| crystal | space group | case | method | remark | result |
|---|---|---|---|---|---|
| trigonal Pd$_{2}$InS$_{3}$ | No. 164 | - | r2SCAN+rVV10 | - | mean density of states in a window of roughly ±0.4 eV centred on E$_{F}$ 0.425 states/eV per atom |
| Ba2Sc2O5 | Pbam | Se substituting for O (site 2 of 3), 1 in 20 | HSE06 hybrid DFT | - | lattice parameter along the a axis 5.989 Å; lattice parameter b 11.78 Å; cell parameter along the c axis 4.165 Å; average bond length at the dopant site (2 nearest neighbors) 2.497 Å; relative variation of the volume per atom 4.873 % |
| monoclinic Mg$_{2}$Cd$_{2}$ZnS$_{5}$ | No. 8 | - | DFT (PBEsol) | - | min. optical phonon freq. at Γ (imag. as negative) 48.95 cm-1 |
| trigonal TlMnSbI$_{6}$ | No. 149 | - | SevenNet-0 (machine-learned potential) | - | min. optical phonon freq. at Γ (imag. as negative) 21.15 cm-1 |
| tetragonal La$_{2}$Pd$_{3}$InSn$_{4}$ | No. 115 | - | MS-B86bl | - | mean density of states in a window of roughly ±0.4 eV centred on E$_{F}$ 0.384 states/eV per atom |
| angelellite (Fe$_{4}$As$_{2}$O$_{11}$) | - | Sn on the Fe site ($\mathrm{Sn_{Fe}}$) (site 2 of 2), 1 in 8 | r2SCAN meta-GGA | not the ground state; doubtful | energy of substitution -0.36 eV |
| tetragonal Fe$_{2}$Si | No. 123 | Os on the Fe site ($\mathrm{Os_{Fe}}$) (next to 12 Fe and 2 Si), 1 in 16 | DFT (PBEsol) | - | lattice parameter along the a axis 2.696 Å; cell parameter along the c axis 8.626 Å; average bond length at the dopant site (14 nearest neighbors) 2.614 Å; relative variation of the volume per atom 0.141 % |
| SrMg2Zn2 | I4/mmm | (100) surface, 8.8 Å film | r2SCAN meta-GGA | - | calculated band gap 0.00 eV |
| ScPtGe | Pnma | (001) surface, 3.7 Å film | DFT (PBEsol) | - | workfunction 3.27 eV |
| monoclinic Sr$_{3}$Cr$_{2}$O$_{8}$ | No. 5 | - | DFT (PBEsol) | - | mean density of states in a window of roughly ±0.4 eV centred on E$_{F}$ 0.382 states/eV per atom; spin polarization ratio near the Fermi energy 97.91 %; G$_{H}$ 37.64 GPa; aggregate Young's modulus Y (VRH) 99.09 GPa; highest spin magnetic moment among all atomic sites 0.766 μ_B; isotropic Poisson ratio (VRH) 0.316 |
| hexagonal Pt$_{2}$Ni$_{12}$Ge$_{7}$ | No. 174 | In on the Ge site ($\mathrm{In_{Ge}}$) (site 1 of 3), 1 in 14 | mBEEF | doubtful: it includes the strain energy of another functional's geometry | energy of substitution 1.47 eV |
| Ba4PdZn3 | Pmm2 | - | WC | - | mean density of states in a window of roughly ±0.4 eV centred on E$_{F}$ 0.761 states/eV per atom |